r2SCAN run on K3Ni4Co2Te6 [No. 71] finished: ΔHf = -0.43 eV/atom
HSE06 run on Tl2YCuTe3 [No. 194] finished: calculated band gap = 0.79 eV
r²SCAN+rVV10 run on CuFeGeO4 [Imma] finished: average volume per atom = 10.4 Å³ per atom
PBE run on Ni2TiSi [Fm-3m] finished: average volume per atom = 12.2 Å³ per atom
r²SCAN+U run on CoTaO4 [I41md] finished: bulk elastic modulus = 226 GPa
r2SCAN run on BaCo2Ga2 [No. 139] finished: magnetic moment per atom = 0.00 μ_B/atom
r2SCAN run on Hf2Ta3C3N2 [No. 139] finished: ΔHf = -1.15 eV/atom
r²SCAN+rVV10 run on RbAg2As [No. 141] finished: average volume per atom = 32.2 Å³ per atom
r2SCAN run on NaHgTlBi [No. 47] finished: ρ = 9.65 g/cm³, formation energy ΔEcp relative to the most competing phases = 66 meV/atom, cohesive energy = 1.62 eV/atom, N(EF) = 0.38 per eV per atom
r2SCAN run on Li3BAs2Se8 [No. 1] finished: ΔHf = -0.46 eV/atom
r2SCAN run on YCu2C2 [No. 139] finished: average volume per atom = 14.2 Å³ per atom
G0W0@r²SCAN run on Sr2PI2 [C2/m], start: r²SCAN finished: smallest direct energy gap from single-shot GW with r²SCAN orbitals and eigenvalues = 2.43 eV, minimum direct gap minus fundamental gap from G0W0 on top of r2SCAN = 0.04 eV
PBE run on NaCa3Ag2As3 [No. 38] finished: average volume per atom = 22.6 Å³ per atom
r²SCAN+U run on Co2(PO4)F [No. 2] finished: ρ = 3.92 g/cm³, formation energy ΔEcp relative to the most competing phases = 63 meV/atom
r2SCAN run on BaIr2In9 [No. 191] finished: magnetic moment per atom = 0.00 μ_B/atom
r2SCAN run on NaPrSnO4 [No. 26] finished: average volume per atom = 13.7 Å³ per atom
r2SCAN run on FeCo3 [No. 123] finished: maximum local magnetic moment = 2.99 Bohr magnetons, magnetic polarization J = 2.23 T, abs(P(EF)) = 69 %, lowest energy among non-FM spin configurations, referenced to FM = 150 meV per magnetic atom
r²SCAN+rVV10 run on B4O5F2 [P1] finished: magnetic moment per atom = 0.00 μ_B/atom
r2SCAN run on TiVMn2Ga [No. 107] finished: ρ = 6.36 g/cm³, cohesive energy = 4.02 eV/atom, N(EF) = 0.495 per eV per atom
r2SCAN run on NaCeIO6 [No. 149] finished: ΔHf = -1.63 eV/atom
PBE run on CrAsSe [P213] finished: maximum local magnetic moment = 2.80 Bohr magnetons, magnetic polarization J = 0.61 T, lowest energy among non-FM spin configurations, referenced to FM = 72 meV per magnetic atom
r²SCAN+rVV10 run on CsRhCl3 [No. 221] finished: ΔHf = -1.36 eV/atom
PBE run on Mo9P [No. 63] finished: magnetic moment per atom = 0.00 μ_B/atom
r2SCAN run on BaLaCuNiO5 [No. 123] finished: ρ = 6.80 g/cm³, formation energy ΔEcp relative to the most competing phases = 72 meV/atom, cohesive energy = 5.34 eV/atom, N(EF) = 0.15 per eV per atom